Computed values

crystal	symmetry	system	theory	remark	barrier to splitting gaseous O2 in RPBE [eV]	transition-state energy for splitting O2 in RPBE [eV]
Au4Pd6Ni11	C2/m	(001) slab	RPBE	on (001), next to Ni	1.14	1.14